First-principles data

Q: What does optPBE-vdW give for Rb2InAlS4 (space group P2/m)?
A: The lowest optical phonon at the zone centre (negative if imaginary) is 62.87 cm⁻¹.

Q: What does PBEsol give for chalcopyrite magnesium silicon diphosphide (space group No. 122)?
A: The mean lattice thermal conductivity at 300 K is 17.63 W/(m K), the lattice thermal conductivity across the c axis at 300 K is 18.11 W/(m K), the lattice thermal conductivity along the c axis at 300 K is 16.67 W/(m K) and the mean lattice thermal conductivity at 300 K with a single isotope of each element is 17.98 W/(m K).